First-principles data

| Compound | System | Functional | Mean bond length from Ca to the ligand's sulfuryl O [Å] | Ca–water bond distance (avg.) [Å] | Number of hydrogen bonds accepted from the solute by outer-shell water molecules | Number of solute–outer water hydrogen bonds with the solute as acceptor |
|---|---|---|---|---|---|---|
| aqueous-phase [Ca(SO₄)(H₂O)₅] | pentagonal bipyramidal, singlet, ligand bound by 2 sulfuryl O; ligand, in any protonation state: sulfate | B3LYP-D4/C-PCM with 12 explicit outer waters | 2.468 | 2.433 | 9 | 6 |